{"formula": "isolated neutral Ne–Sn diatomic system", "case": "pair energy minus the sum of the isolated-atom energies, lowest state found", "xc": "scalar-relativistic PBE0", "remark": "not checked against measurements", "interaction energy ΔE_int at 1.8 Å [eV]": 2.662, "interaction energy ΔE_int at 2 Å [eV]": 1.219, "interaction energy ΔE_int at 2.2 Å [eV]": 0.558, "interaction energy ΔE_int at 2.4 Å [eV]": 0.248, "interaction energy ΔE_int at 2.6 Å [eV]": 0.102, "interaction energy ΔE_int at 2.8 Å [eV]": 0.035}
{"formula": "isolated neutral C–Ru diatomic system", "case": "pair energy minus the sum of the isolated-atom energies, lowest state found", "xc": "scalar-relativistic MP2", "remark": "not checked against measurements; far from CCSD(T), as second order isn't enough", "interaction energy ΔE_int at 1.3 Å [eV]": -3.768, "interaction energy ΔE_int at 1.4 Å [eV]": -6.523}